Simulation summary

* a free-standing (010) film of 6 cation layers cut from polar orthorhombic (Pca21) ZrO2, polar axis c, with 1 × (3 O replaced by 2 N) on each face per 27 Å² cell: r2SCAN+rVV10 (remark: not checked against measurements; the k-mesh can miss a band edge) electron affinity measured from the bulk EC to the mean of the two surface vacuum levels 1.64 eV
* a free-standing (001) film of 6 cation layers cut from antipolar orthorhombic (Pbca) Hf0.5Zr0.5O2, indexed on a 10.0 × 5.2 × 5.1 Å cell, Hf and Zr in alternate planes, in-plane lattice relaxed, with areas as cut, bare: r2SCAN+rVV10 (remark: not checked against measurements; the k-mesh can miss a band edge) electron affinity measured from the bulk EC to the mean of the two surface vacuum levels 2.75 eV
* unsupported 8-cation-layer HfO2 (-101) slab cleaved from the monoclinic P21/c phase, HCl adsorbed on both faces, 1 per 35 Å² on each: one-shot HSE06 on r2SCAN+rVV10 orbitals and geometries (remark: not checked against measurements; sensitive to the arrangement of H; the k-mesh can miss a band edge) electron affinity measured from the bulk EC to the mean of the two surface vacuum levels 3.12 eV
* a free-standing (110) film of 4 cation layers cut from rutile (P42/mnm) SnO2, 2×1 cell, with 1 NH3 taken up on each face per 43 Å² cell: one-shot HSE06 on r2SCAN+rVV10 orbitals and geometries (remark: not checked against measurements; sensitive to the arrangement of H; a one-shot gap may be too wide; the k-mesh can miss a band edge) EA (average of both surfaces) 4.12 eV, calculated VBM–CBM gap (counting any surface states) 2.74 eV
* a free-standing (100) film of 5 cation layers cut from body-centred tetragonal (P42/mnm) AlN, indexed on a 5.3 × 5.3 × 3.1 Å cell, bare: r2SCAN+rVV10 (remark: not checked against measurements; the k-mesh can miss a band edge) electron affinity measured from the bulk EC to the mean of the two surface vacuum levels 1.72 eV
* a free-standing (101) film of 4 cation layers cut from anatase (I41/amd) TiO2, 2×1 cell, with 2 HCl taken up on each face per 39 Å² cell: one-shot HSE06 on r2SCAN+rVV10 orbitals and geometries (remark: not checked against measurements; sensitive to the arrangement of H; one-shot gaps come out too wide in this compound; the k-mesh can miss a band edge) EA (average of both surfaces) 4.87 eV, calculated VBM–CBM gap (counting any surface states) 3.87 eV